Computed values

Ta2WMn (Fm-3m) was studied in r2SCAN, where its C_abs/V of a small sphere in water (400–700 nm) equals 8.9 μm²/μm³ and its C_abs/V of a small sphere in water (700–1350 nm) equals 4.8 μm²/μm³.

Within r2SCAN, Y₁₂Ni₅Ga intermetallic (#71) is found to have an Y 4d PDOS per atom integrated over occupied states of 2.1, an occupied Y 4d band centre relative to EF of -1.51 eV, a Ni 3d PDOS per atom integrated over occupied states of 8.9, an occupied Ni 3d band centre relative to EF of -2.04 eV, a Ga 4s PDOS per atom integrated over occupied states of 1.2 and an occupied Ga 4s band centre relative to EF of -6.00 eV.

Within r2SCAN, Sc₃Ni₄Ge₂Si₂ (#71) is found to have a nickel electric field gradient (Vzz) of -2.73 ×10²¹ V/m², a nickel electric field gradient (EFG) asymmetry parameter of 0.48, a modulus of the nickel nuclear quadrupole coupling e²Qq/h of 10.7 MHz, a frequency of the uppermost Ni NQR line of 5.55 MHz, a germanium electric field gradient (Vzz) of 9.51 ×10²¹ V/m² and a germanium electric field gradient (EFG) asymmetry parameter of 0.18.

Ba₄SrGaAl₅ intermetallic (#187) was studied in r2SCAN, where its total magnetic moment per atom equals 0.00 μ_B/atom.